Calculated properties

Al replacing N in the TiN(001) / a-Ta₂O₅ / TiN(001) stack with 5.2 O atoms per nm² in excess, z = 1.5 Å from the electrode's outer plane, interface 1, 5 Ti coordination, 8.6×10¹³ cm⁻²
functional: LAK
remark: one site in one model; the defect moves or rebonds away from this site
Bader charge of the Al atom: 1.62 e

(112̄0)-oriented α-AlF₃, top Al atom (originally bonded to 5 F) carrying 3 Me2amd (the surface has 3 F fewer; Me2amd = N,N'-dimethylacetamidinate), 1.39 nm² slab cell
functional: r2SCAN+rVV10
remark: a state may be metastable
Bader charge of the Al atom: 2.59 e
total Bader charge of the ligands: -2.35 e
outward displacement of the Al atom: 0.44 Å
length of the Al atom's shortest bond to the surface: 1.81 Å
number of the Al atom's remaining bonds to the surface: 3